Calculated properties

a-InGaZnO4, O atom (neighbours Ga at 1.93 Å (which has 4 O), Zn at 1.96 Å (3 O), In at 2.13 Å (5 O), In at 2.48 Å (5 O); 2.03 Å from the defect) at an O vacancy (charge +2; the missing O was bonded to 2 In and 1 Zn; nearest metals In at 1.9 Å, In at 2.3 Å, Zn at 2.4 Å, Ga at 3.4 Å and Ga at 3.5 Å), convolved with a 1 eV broadening function, energies calibrated on the observed peak of ZnO / LAK with a full core hole on r²SCAN geometries (remark: not checked against measurements; a learned potential made the glass; includes a lasting rearrangement of the glass) / peak absorption cross section at the oxygen K edge (1st peak out of 2): 0.99 Mb / O K-edge XAS peak cross-section (peak 2 of 2): 0.78 Mb